Computed values

Calculations on orthorhombic NbTi3Si2Ge2 (Pmmm) (-1.5% uniaxial strain along [001]) with DFT-LDA yield a DOS near EF (about ±0.2 eV) of 0.591 states/eV per atom, an E(ε) − E(0) of 1.416 meV atom⁻¹ and a uniaxial stress σ (positive in tension) of -2.093 GPa.

Calculations on cubic Si7C (P-43m) with TPSS yield a DOS near EF (about ±0.2 eV) of 0.038 states/eV per atom.

Calculations on Li2AuGa (F-43m) with MS2 yield a DOS near EF (about ±0.2 eV) of 0.289 states/eV per atom and an average vF of 10.58 10⁵ m/s.

Calculations on cubic LiAg2 (Fd-3m) with GGA-PBE yield a DOS near EF (about ±0.2 eV) of 0.325 states/eV per atom.